Simulation summary

compound, symmetry, theory, remark, ΔH_f [eV atom⁻¹]
Mo4Mn5CrFe2, C2/m, r2SCAN, "doubtful: a missing or small moment may come from starting with too little spin, or none", 0.3
NaCuS, Cmcm, PBEsol, -, -0.7